Simulation summary

Compound  Symmetry  Theory  Result
CaPb₃S₄  Cmmm  r2SCAN + spin-orbit coupling  valence spin splitting 0.00 meV; valence spin splitting coefficient α 0.00 eV Å; conduction spin splitting 0.00 meV; conduction spin splitting coefficient α 0.00 eV Å
Cl₈In₂KTa  P-1  r2SCAN + spin-orbit coupling  valence spin splitting 0.00 meV; valence spin splitting coefficient α 0.00 eV Å; conduction spin splitting 0.00 meV; conduction spin splitting coefficient α 0.00 eV Å
Mg₃(PO₄)₂·8H₂O  C2/m  r2SCAN + spin-orbit coupling  valence spin splitting 0.00 meV; valence spin splitting coefficient α 0.00 eV Å; conduction spin splitting 0.00 meV; conduction spin splitting coefficient α 0.00 eV Å
NaRhSSe  R3m  r2SCAN + spin-orbit coupling  valence spin splitting 41 meV; conduction spin splitting 20 meV
Cs2BaPb2Se4  C2/m  r2SCAN + spin-orbit coupling  valence spin splitting 0.00 meV; valence spin splitting coefficient α 0.00 eV Å; conduction spin splitting 0.00 meV; conduction spin splitting coefficient α 0.00 eV Å
HgC₁₂N₆H₈Cl₂  P-1  r2SCAN + spin-orbit coupling  valence spin splitting 0.00 meV; valence spin splitting coefficient α 0.00 eV Å; conduction spin splitting 0.00 meV; conduction spin splitting coefficient α 0.00 eV Å
BiS₃Tl₃  P2₁/m  r2SCAN + spin-orbit coupling  valence spin splitting 0.00 meV; valence spin splitting coefficient α 0.00 eV Å; conduction spin splitting 0.00 meV; conduction spin splitting coefficient α 0.00 eV Å
C₁₁H₁₁NO₃S₂  P-1  r2SCAN + spin-orbit coupling  valence spin splitting 0.00 meV; valence spin splitting coefficient α 0.00 eV Å; conduction spin splitting 0.00 meV; conduction spin splitting coefficient α 0.00 eV Å
Rb2SnSe2S  P-1  r2SCAN + spin-orbit coupling  valence spin splitting 0.00 meV; valence spin splitting coefficient α 0.00 eV Å; conduction spin splitting 0.00 meV; conduction spin splitting coefficient α 0.00 eV Å
Ni₃S₈Ta₂  Pbam  r2SCAN + spin-orbit coupling  valence spin splitting 0.00 meV; valence spin splitting coefficient α 0.00 eV Å; conduction spin splitting 0.00 meV; conduction spin splitting coefficient α 0.00 eV Å
AgFrO  I4/mmm  r2SCAN + spin-orbit coupling  valence spin splitting 0.00 meV; valence spin splitting coefficient α 0.00 eV Å; conduction spin splitting 0.00 meV; conduction spin splitting coefficient α 0.00 eV Å
C₁₀H₁₁F₃O₂S  P2₁  r2SCAN + spin-orbit coupling  valence spin splitting 0.00 meV; conduction spin splitting 0.00 meV
Cl₅Fr₂OPa  I4mm  r2SCAN + spin-orbit coupling  valence spin splitting 62 meV; conduction spin splitting 10 meV
Hf₂Mg₃N₆Zr  C2/m  r2SCAN + spin-orbit coupling  valence spin splitting 0.00 meV; valence spin splitting coefficient α 0.00 eV Å; conduction spin splitting 0.00 meV; conduction spin splitting coefficient α 0.00 eV Å
CaCu₂O₄  I4₁/amd  r2SCAN + spin-orbit coupling  valence spin splitting 0.00 meV; valence spin splitting coefficient α 0.00 eV Å; conduction spin splitting 0.00 meV; conduction spin splitting coefficient α 0.00 eV Å
Rb3NpO4(OH)2·H2O  P21/c  r2SCAN + spin-orbit coupling  valence spin splitting 0.00 meV; valence spin splitting coefficient α 0.00 eV Å; conduction spin splitting 0.00 meV; conduction spin splitting coefficient α 0.00 eV Å